HSE06 predicts that Pb2MgTeO6 (R3) has a theoretical band gap E_g of 3.97 eV.